Computed values

At the transition-state theory on HSE06-D3(BJ)//r²SCAN+rVV10 level, the reaction Hf(NMe2)4 → HfC8H24N4(H)* (in which the surface's O-H bond parts, with what it took from the surface in brackets; Hf(NMe2)4 = tetrakis(dimethylamido)hafnium) at a full inhibitor layer of HCOOH (bound by HCOOH + OH* → CHO2* + H2O; 6.7 per nm²), less one molecule per cell, on amorphous HfO2 with 6.7 OH per nm² (1.19 nm² cell, gas at 10 Pa) (remark: not checked against measurements; an unconfirmed saddle; one patch of a glass that a learned potential made; the product can fall back, so it assumes a further step that takes 1 s; with estimated vibrations) shows a log10 of net reaction events per site per second at 150 °C, disregarding competing reactions of -12.0, a log10 of net reaction events per site per second at 250 °C, disregarding competing reactions of -13.7 and a log10 of net reaction events per site per second at 350 °C, disregarding competing reactions of -14.8.